Ag3VS2Se2 (space group Cmm2) was studied in r2SCAN+D3(BJ), where its lowest Γ-point phonon frequency excluding acoustic modes (imaginary reported as negative) equals 30.18 cm^-1.
Hf2As3S (space group P4mm) was studied in MACE-MPA-0 (machine-learned potential), where its lowest Γ-point phonon frequency excluding acoustic modes (imaginary reported as negative) equals 61.34 cm^-1.
Within r2SCAN meta-GGA, CaMg2H6 (space group P4/mmm) is found to have a lowest Γ-point phonon frequency excluding acoustic modes (imaginary reported as negative) of 155.2 cm^-1, an average electronic part of the relative permittivity of 3.527, a long-wavelength refractive index n_∞ averaged over polarisation directions of 1.878 and a signed birefringence (n_ε − n_ω) of -0.115.
KCdIrH6 (space group F-43m) was studied in BLYP+D3(BJ)+SOC, where its lowest Γ-point phonon frequency excluding acoustic modes (imaginary reported as negative) equals 40.51 cm^-1.
YCo3B2 (space group P6/mmm) (at 10 GPa) was studied in HSE06 hybrid DFT, where its lowest Γ-point phonon frequency excluding acoustic modes (imaginary reported as negative) equals 180.3 cm^-1.
Within optPBE-vdW, rock-salt SnSe (space group Fm-3m) (-4.5% uniaxial strain along [111], other dimensions held) is found to have a lowest Γ-point phonon frequency excluding acoustic modes (imaginary reported as negative) of 13.93 cm^-1.
Ti6HfAl (space group P-6m2) (+0.5% biaxial strain in the (0001) plane) was studied in PET-OMat-S (machine-learned potential), where its lowest Γ-point phonon frequency excluding acoustic modes (imaginary reported as negative) equals 43.20 cm^-1.
Ag2ZnSiS4 (space group I-4) (-0.8% uniaxial strain along [110]) was studied in HSE06 hybrid DFT, where its lowest Γ-point phonon frequency excluding acoustic modes (imaginary reported as negative) equals 37.02 cm^-1.
Within HSE06 hybrid DFT, NbMoSi4 (space group C2/m) (at 4.5 GPa) is found to have a lowest Γ-point phonon frequency excluding acoustic modes (imaginary reported as negative) of 208.1 cm^-1.
Al3SeS (space group P2/m) was studied in DFT (PBEsol), where its lowest Γ-point phonon frequency excluding acoustic modes (imaginary reported as negative) equals -98.46 cm^-1.
Within r2SCAN meta-GGA, TaAu (space group P4/nmm) (+2.4% uniaxial strain along [100], other dimensions held) is found to have a lowest Γ-point phonon frequency excluding acoustic modes (imaginary reported as negative) of 36.49 cm^-1.
K4TeSe (space group P4/mmm) was studied in PBEsol+D3(BJ)-ATM, where its lowest Γ-point phonon frequency excluding acoustic modes (imaginary reported as negative) equals 65.08 cm^-1, its average electronic part of the relative permittivity equals 3.484, its long-wavelength refractive index n_∞ averaged over polarisation directions equals 1.867 and its signed birefringence (n_ε − n_ω) equals 0.003.
K2AlInO4 (space group P2/m) was studied in DFT (PBEsol), where its lowest Γ-point phonon frequency excluding acoustic modes (imaginary reported as negative) equals 113.7 cm^-1, its average electronic part of the relative permittivity equals 3.641 and its long-wavelength refractive index n_∞ averaged over polarisation directions equals 1.908.
Within DFT (PBEsol), SrTa2O6 (space group C2/m) (+3.6% shear strain between [100] and [010]) is found to have a lowest Γ-point phonon frequency excluding acoustic modes (imaginary reported as negative) of 101.6 cm^-1, an average electronic part of the relative permittivity of 3.898 and a long-wavelength refractive index n_∞ averaged over polarisation directions of 1.974.
Within HSE06 hybrid DFT, MgYIr2In2 (space group P-3m1) is found to have a lowest Γ-point phonon frequency excluding acoustic modes (imaginary reported as negative) of 43.45 cm^-1.
Within DFT (PBEsol), In2GaN3 (space group P-3m1) (-1% biaxial strain in the (0001) plane) is found to have a lowest Γ-point phonon frequency excluding acoustic modes (imaginary reported as negative) of 109.5 cm^-1, a Tr(κ_L)/3 at room temperature of 4.892 W m-1 K-1, a phonon thermal conductivity κ_ph in the plane normal to c at room temperature of 4.726 W m-1 K-1, a κ_L along the c axis at room temperature of 5.224 W m-1 K-1 and an isotropic average of the lattice thermal conductivity tensor at room temperature in the absence of isotopic disorder of 4.898 W m-1 K-1.
Within MACE-MPA-0 (machine-learned potential), BaSiTe3 (space group P-1) is found to have a lowest Γ-point phonon frequency excluding acoustic modes (imaginary reported as negative) of 22.01 cm^-1.
TaPd2Al (space group P4/mmm) (+2% biaxial strain in the (001) plane, other dimensions held) was studied in HISS+SOC, where its lowest Γ-point phonon frequency excluding acoustic modes (imaginary reported as negative) equals 110.0 cm^-1.
Within DFT (PBEsol), Zn4Si3GeN8 (space group P1) is found to have a lowest Γ-point phonon frequency excluding acoustic modes (imaginary reported as negative) of 136.7 cm^-1, an average electronic part of the relative permittivity of 5.371 and a long-wavelength refractive index n_∞ averaged over polarisation directions of 2.318.
Within DFT (PBEsol), Ca4La4IrRu (space group I4/mmm) (+1% biaxial strain in the (001) plane, other dimensions held) is found to have a lowest Γ-point phonon frequency excluding acoustic modes (imaginary reported as negative) of -37.26 cm^-1.
α-VIr (space group Cmmm) was studied in SevenNet-l3i5 (machine-learned potential) (remark: doubtful: it relaxed to a cell whose proportions differ from the given one's by over 8%), where its lowest Γ-point phonon frequency excluding acoustic modes (imaginary reported as negative) equals 30.59 cm^-1.
Hf5Co (space group P4/mmm) was studied in BEEF-vdW, where its lowest Γ-point phonon frequency excluding acoustic modes (imaginary reported as negative) equals 49.02 cm^-1.
Mg3Cd3SeTe5 (space group P3m1) was studied in r2SCAN meta-GGA, where its lowest Γ-point phonon frequency excluding acoustic modes (imaginary reported as negative) equals 19.64 cm^-1, its Tr(κ_L)/3 at room temperature equals 4.730 W m-1 K-1, its phonon thermal conductivity κ_ph in the plane normal to c at room temperature equals 5.481 W m-1 K-1 and its isotropic average of the lattice thermal conductivity tensor at room temperature in the absence of isotopic disorder equals 4.846 W m-1 K-1.
RhPt2Sn (space group P4/mmm) (-2.4% uniaxial strain along [110]) was studied in r2SCAN meta-GGA, where its lowest Γ-point phonon frequency excluding acoustic modes (imaginary reported as negative) equals 96.94 cm^-1.
Within DFT (PBEsol), LaCuO3 (space group R-3c) (-1% biaxial strain in the (10-10) plane) is found to have a lowest Γ-point phonon frequency excluding acoustic modes (imaginary reported as negative) of 64.84 cm^-1.
Within MACE-MPA-0 (machine-learned potential), Ga3Al2As3P2 (space group Cm) (+1.5% shear strain between [001] and [010]) is found to have a lowest Γ-point phonon frequency excluding acoustic modes (imaginary reported as negative) of 71.02 cm^-1.
Ge6SiC (space group R3m) was studied in MACE-MPA-0 (machine-learned potential), where its lowest Γ-point phonon frequency excluding acoustic modes (imaginary reported as negative) equals 48.45 cm^-1.
BaAgZn2Ga (space group Imm2) was studied in HSE06 hybrid DFT, where its lowest Γ-point phonon frequency excluding acoustic modes (imaginary reported as negative) equals 37.85 cm^-1.
Within MACE-MPA-0 (machine-learned potential), Sn2PbSi (space group I-42d) (-1% uniaxial strain along [110]) is found to have a lowest Γ-point phonon frequency excluding acoustic modes (imaginary reported as negative) of 22.82 cm^-1.
Ge3SnC4 (space group Pm) was studied in GFN1-xTB (tight binding), where its lowest Γ-point phonon frequency excluding acoustic modes (imaginary reported as negative) equals 72.82 cm^-1.
Within HSE06 hybrid DFT, Cd2SeTe (space group I-42d) (at 2 GPa) is found to have a lowest Γ-point phonon frequency excluding acoustic modes (imaginary reported as negative) of 36.82 cm^-1.
Within PET-OMat-S (machine-learned potential), HfPdCuSn2 (space group I-4m2) is found to have a lowest Γ-point phonon frequency excluding acoustic modes (imaginary reported as negative) of 47.46 cm^-1.